Q: What does r2SCAN give for Co3Ni4 [I4/mmm]?
A: The volume is 10.6 Å³/atom.